orthorhombic Lu$_{2}$Te$_{3}$ [Fddd], (0 1 0) surface plane, thickness t = 11.9 Å by HSE06 hybrid DFT -> valence band maximum below the vacuum level 5.50 eV
Hg2ZnS3 [Cmc21], (010) surface, 3.5 Å film by r2SCAN meta-GGA -> valence band maximum below the vacuum level 5.75 eV
monoclinic MgAgInSe$_{3}$ [Cm], (0 1 0) surface plane, thickness t = 8.5 Å by TASK -> valence band maximum below the vacuum level 5.93 eV
rock-salt PbTe [Fm-3m], (1 1 0) surface plane, thickness t = 11.4 Å by r²SCAN+rVV10 -> valence band maximum below the vacuum level 4.72 eV [experiment: PbTe (Fm-3m): ionisation energy 5 eV (photoemission threshold)]
triclinic LiCdBO$_{3}$ [P-1], (1 1 0) surface plane, thickness t = 4.4 Å by r2SCAN meta-GGA -> valence band maximum below the vacuum level 5.44 eV
monoclinic RbNa$_{4}$I$_{5}$ [C2/m], (0 1 0) surface plane, thickness t = 4.6 Å by r2SCAN meta-GGA -> valence band maximum below the vacuum level 5.89 eV
monoclinic In$_{2}$B$_{2}$As$_{3}$Sb [Cm], (0 1 0) surface plane, thickness t = 9.3 Å by EV93 -> valence band maximum below the vacuum level 4.20 eV
orthorhombic BaSn$_{2}$O$_{3}$ [Imma], (0 0 1) surface plane, thickness t = 15.4 Å by r2SCAN meta-GGA -> valence band maximum below the vacuum level 4.46 eV
monoclinic HfSSe [C2/m], two-dimensional structure, 1L by mTASK -> valence band maximum below the vacuum level 6.22 eV
orthorhombic Bi$_{2}$OSF$_{2}$ [Pmc2$_{1}$], (1 1 0) surface plane, thickness t = 3.4 Å by r2SCAN meta-GGA -> valence band maximum below the vacuum level 6.28 eV
Sb4S2SeTe3 [Cm], sheet, 2 layers by HSE06+D3(BJ) (remark: doubtful) -> valence band maximum below the vacuum level 6.15 eV
monoclinic Sr$_{2}$SiO$_{4}$ [P2$_{1}$/m], (0 1 0) surface plane, thickness t = 14.2 Å by HSE06 hybrid DFT -> valence band maximum below the vacuum level 6.56 eV
rhombohedral RuTlF$_{6}$ [R-3m], (11-20) surface plane, thickness t = 3.8 Å by HSE06 hybrid DFT -> valence band maximum below the vacuum level 9.13 eV
tetragonal Al$_{5}$P$_{4}$Sb [I-4], (1 0 0) surface plane, thickness t = 4.4 Å by HISS+SOC -> valence band maximum below the vacuum level 5.58 eV
monoclinic GaAlTe$_{3}$ [Cc], (0 1 0) surface plane, thickness t = 18.9 Å by LAK -> valence band maximum below the vacuum level 5.11 eV
rhombohedral SnGe$_{4}$Se$_{4}$Te [R3m], (11-20) surface plane, thickness t = 6.0 Å by r2SCAN meta-GGA -> valence band maximum below the vacuum level 5.21 eV
trigonal InAl$_{3}$N$_{2}$As$_{2}$ [P3m1], (11-20) surface plane, thickness t = 3.6 Å by HSE12s (remark: doubtful: this k-mesh is coarse for a metal) -> valence band maximum below the vacuum level 6.06 eV
Cs2KInCl6 [Fm-3m], (110) surface, 7.7 Å film by PBEsol+D3(BJ) -> valence band maximum below the vacuum level 6.32 eV
Cd3HgZnS5 [R3m], (11-20) surface, 6.1 Å film by r²SCAN+D3(BJ)-ATM -> valence band maximum below the vacuum level 6.03 eV
trigonal Cd$_{2}$ZnSSe$_{2}$ [P3m1], (11-20) surface plane, thickness t = 6.2 Å by r²SCAN+D4 -> valence band maximum below the vacuum level 5.98 eV
trigonal HgZn$_{3}$Se$_{4}$ [P3m1], (11-20) surface plane, thickness t = 8.1 Å by DFT (PBEsol) -> valence band maximum below the vacuum level 5.69 eV
monoclinic Hf$_{3}$TiSe$_{8}$ [P2/m], two-dimensional structure, 1L by HSEsol (remark: doubtful: this k-mesh is coarse for a metal) -> valence band maximum below the vacuum level 5.91 eV
Pb3SSeTe [C2/m], (100) surface plane, 19.5 Å film by HSE06 hybrid DFT -> valence band maximum below the vacuum level 4.69 eV
monoclinic ZrTi$_{2}$Sn$_{2}$Se$_{10}$ [C2/m], two-dimensional structure, 2 layers thick by r2SCAN meta-GGA -> valence band maximum below the vacuum level 5.88 eV
LiInSi$_{2}$O$_{6}$ clinopyroxene, (0 0 1) surface plane, thickness t = 5.1 Å by HSE06 hybrid DFT -> valence band maximum below the vacuum level 7.02 eV
WTe$_{2}$, two-dimensional structure by rMGGAC -> valence band maximum below the vacuum level 4.91 eV
tetragonal Cs$_{2}$AuH$_{5}$ [I4mm], (1 0 0) surface plane, thickness t = 15.5 Å by DFT (PBEsol) -> valence band maximum below the vacuum level 3.12 eV
monoclinic Be$_{2}$HgZnSe$_{4}$ [Cm], (0 1 0) surface plane, thickness t = 7.7 Å by PBEsol+D3(BJ) -> valence band maximum below the vacuum level 5.78 eV
KNaZnSe$_{2}$, (001) surface slab, thickness t ≈ 8 Å (ordered-cell indices), S substitution at the outermost Se sites by r2SCAN meta-GGA -> valence band maximum below the vacuum level 4.78 eV
monoclinic In$_{2}$Sb$_{4}$Se$_{4}$Te$_{5}$ [Cm], two-dimensional structure, 2 layers thick by r²SCAN+D3(BJ)-ATM -> valence band maximum below the vacuum level 5.29 eV
Sc$_{2}$O$_{2}$ClBr, selenium atom occupying a bromine lattice site in a sheet, sublattice concentration 1/4 by HSEsol (remark: doubtful) -> valence band maximum below the vacuum level 7.47 eV
tetragonal Sr$_{4}$CaTe$_{5}$ [I4/mmm], (1 1 0) surface plane, thickness t = 9.8 Å by N12 -> valence band maximum below the vacuum level 4.17 eV